First-principles data

Compound	Symmetry	System	Method	Remark	Result
orthorhombic LiK₂CsGe₃Si(010) surface	Pnma	-	r²SCAN	perhaps lowered by a distortion	surface energy σ 0.32 J/m²
monoclinic CrMgCuLiO₄	P2/m	-	LDA+U, by the generalised Bloch theorem	-	GBT spin-spiral energy gain ΔE vs. the lowest collinear state 0.3 meV per magnetic atom
Co3Pt2Cu3	P4mm	-	r²SCAN	-	cell volume per atom 12.4 Å^3/atom
cubic AlSr₂SbO₆	Fm3̄m	-	diffusion Monte Carlo on cohesion (with LDA's fixed nodes, against r2SCAN+rVV10)	-	cohesive energy correction ΔE_coh from diffusion quantum Monte Carlo -0.19 eV atom⁻¹
NiF3	C2/c	-	r2SCAN+U	-	E(lowest non-altermagnetic order) − E(lowest altermagnetic order) -434.4 meV per magnetic atom
Co3Ag3Sb4	Pm	-	r2SCAN+rVV10	-	E_form -0.01 eV atom⁻¹
tetragonal Sr₄CaFe₅O₁₅ (strontium calcium iron oxide)	P4/m	(130) face	r²SCAN	-	surface energy σ 1.20 J/m²
monoclinic FrFe₂Cl₇ (francium iron chloride)	P2/c	-	r2SCAN+U	-	computed smallest direct band-gap energy E_g,dir 2.16 eV
orthorhombic Ni₂Sb₂Se₅	Cmc2₁	-	r2SCAN+rVV10	-	computed electronic band gap 0.19 eV
VSe2	F-43m	-	r2SCAN+rVV10	-	E_form -0.80 eV atom⁻¹
orthorhombic SnCa₂SiTe₆	Pbam	-	r²SCAN	-	E_form -0.80 eV atom⁻¹
tetragonal CaNi₂Si₂ (calcium nickel silicide)	I4/mmm	(001) face, without spin polarization	r²SCAN	-	work function Φ 2.30 eV
La2FeSn4	Amm2	-	r²SCAN	-	shear modulus 35 GPa; E-modulus 88 GPa
monoclinic BiGaO₅C	P2₁/c	-	r2SCAN+rVV10	-	density 6.10 g/cm^3; energy relative to competing phases 50 meV atom⁻¹; cohesive energy E_c 5.08 eV atom⁻¹
SnGeP4	Pbam	-	r²SCAN	-	magnetic moment 0.00 μB per atom
monoclinic AgScIr₂O₆ (silver scandium iridium oxide)	C2/m	-	r²SCAN	-	density 7.04 g/cm^3; energy relative to competing phases 240 meV atom⁻¹; cohesive energy E_c 5.15 eV atom⁻¹; electronic density of states at the Fermi level N(E_F) 0.42 per eV per atom
Mo2Te3	P-1	-	r2SCAN+rVV10	-	E_form -0.13 eV atom⁻¹
tetragonal Fe₂CoPt intermetallic	P4/mmm	(001) face	r²SCAN	-	surface energy σ 2.28 J/m²
monoclinic RuRhInSb₄ (ruthenium rhodium indium antimonide)	P2₁/c	-	r2SCAN+rVV10	-	E_form -0.20 eV atom⁻¹
SmBiMn2Si2O10	C2	-	HSE06	4f levels left out	computed smallest direct band-gap energy E_g,dir 3.83 eV; computed SOC-corrected band gap 3.65 eV
hexagonal Li₃LaAs₂ (lithium lanthanum arsenide)	P6₃mc	(0001) face	r²SCAN	-	surface energy σ 0.49 J/m²
tetragonal PdS₂O₇(110) surface	I4/m	-	r2SCAN+rVV10	may be polar	surface energy σ 0.66 J/m²
Sc5Ge2	Pmc21	-	r²SCAN	-	density 4.02 g/cm^3; energy relative to competing phases 68 meV atom⁻¹; cohesive energy E_c 4.62 eV atom⁻¹; electronic density of states at the Fermi level N(E_F) 0.59 per eV per atom
CaMnFe4O8	F-43m	-	r2SCAN+U	-	shear modulus 49 GPa; E-modulus 132 GPa